First-principles data

DFT (r2SCAN) predicts that a substitutional Sc impurity at the Ti site in MoTiHfSi6 (P2, no. 3) (1 in 4) has a substitution energy of 0.7 eV. HISS predicts that the Lu2S2Te (010) surface (Immm, no. 71) (5.2 Å film) has an E_vac − E_CBM of 2.9 eV. HSE12s gives the (11-20) surface of TaNiSi (R-3m) (5.8 Å film) a vacuum work function of 4.3 eV. r2SCAN+rVV10 gives MgCa3O8 (R-3, no. 148) (remark: doubtful: it includes the strain energy of another functional's geometry) an alloy formation enthalpy from the Pa-3 parent compounds MgO2 and CaO2 of 21.79 meV per atom. MS0 predicts that a neutral Ir vacancy in La8Ir3RhAu3 (R-3m) (30-atom cell, from the pure elements) (remark: doubtful: it includes the strain energy of another functional's geometry) has an energy of formation of 1.2 eV. DFT (PBEsol) predicts that a neutral Ga interstitial in GaZrSe (P4/nmm, no. 129) (24-atom cell) has a DOS within ~0.4 eV of E_F of 0.277 states/eV per atom. hybrid DFT (HSE06) predicts that the CuKS (001) surface (Pnma, no. 62) (15.5 Å film) has an E_vac − E_CBM of 2.1 eV. hybrid DFT (HSE06) predicts that FeYGe2 (R-3m, no. 166) (remark: not the ground state; doubtful: it includes the strain energy of another functional's geometry) has a formation energy per atom of -0.4 eV per atom.